Compound	Symmetry	Functional	Largest spin moment on one atom [μB]
NaFeNbO4	P4_322, No. 95	PBE+U	3.730